DFT results

zinc-blende GeSi (F-43m), O on Ge's site by r²SCAN with HSE06 band edges (remark: a further charge may be stable) → highest stable charge 0.00 e, lowest stable charge -1 e
Mo on Ru's site in amorphous Ru80P20, mean over sites by r²SCAN (remark: this method missed its lab check; a learned potential made the glass; sites were chosen for an easy hop of the host's atom) → activation energy of the vacancy hop relative to Ru's own (barrier difference less binding) -0.37 eV
tetragonal (P42/nmc) HfO2 with Zr on 75% of the cation sites, with the dopants filling adjacent cation planes in turn, normal to the polar phase's b axis, stress-free, Zr24Hf8O64 cell by r²SCAN+rVV10 → mean Born effective charge of Zr 5.42 e, mean Born effective charge of Hf 5.36 e, mean Born effective charge of O -2.70 e
reaction Rh(CH2CHCH2)3(g) + 6 chd(g) → Rh(s) + 6 C6H6(g) + 3 CH3CHCH2(g) + 9/2 H2(g), chd: 1,3-cyclohexadiene by optB88-vdW//rev-vdW-DF2 (remark: this method missed its lab check, putting depositions too far uphill) → electronic reaction energy -3.31 eV, reaction free energy with each gas at 1 bar (200 °C) -8.37 eV, reaction free energy with each gas at 1 bar (300 °C) -9.22 eV, reaction free energy with each gas at 1 bar (400 °C) -10.08 eV
antiperovskite Ti<sub>3</sub>InC (Pm-3m), r2SCAN-relaxed structure by PBEsol + Boltzmann transport with a constant mean free path (remark: not checked against measurements) → transverse orbital magnetoresistance Δρ/ρ (averaged over three axes, with field times mean free path at 100 T nm) 0.24 %, transverse orbital magnetoresistance Δρ/ρ (averaged over three axes, with field times mean free path at 1000 T nm) 16 %, longitudinal orbital magnetoresistance Δρ/ρ (averaged over three axes, with field times mean free path at 100 T nm) 0.021 %, longitudinal orbital magnetoresistance Δρ/ρ (averaged over three axes, with field times mean free path at 1000 T nm) 0.79 %
beta-Si<sub>3</sub>N<sub>4</sub>, Hf substitutional on Si, charge -1, spin 1/2, about Cs symmetry, nucleus: Hf with 5 N at 2.00 to 2.72 Å, part of the defect and with the most spin by PBEsol on HSE06 geometries (remark: hardly checked against measurements for such a metal; the orbital term is left out, and may be large; the isotropic part lacks core polarization) → isotropic ¹⁷⁷Hf hyperfine coupling a 36.7 MHz, axial ¹⁷⁷Hf hyperfine coupling b (A∥ = a + 2b) 14.5 MHz
reaction Ru(CO)<sub>2</sub>(PF<sub>3</sub>)(g) → Ru(CO)(PF<sub>3</sub>)(g) + CO(g) by PBE0-D3(BJ)//ωB97X-D3(BJ) (remark: not checked against measurements; a ground state's spin is unsure) → bond dissociation energy at 0 K 1.82 eV
an isolated pair of neutral Ti and Mn atoms, lowest electronic state found, spin-unrestricted by scalar-relativistic Hartree-Fock (remark: unlike r2SCAN's) → net number of unpaired spins (0.35 Å apart) 3, net number of unpaired spins (1.8 Å apart) 3